First-principles data

With PBEsol ΔSCF on r2SCAN geometries, we obtain for an aluminum–potassium defect pair (Al_Si–K_i) in α-quartz silicon dioxide (charge 0, atom: K with 8 O at 2.38 to 3.01 Å, 1 Al at 2.94 Å and 1 Si at 2.97 Å, part of the defect) (remark: such values missed their lab check, which had only other elements) a K 2p binding energy minus that of interstitial potassium in charge state +1 of -1.05 eV.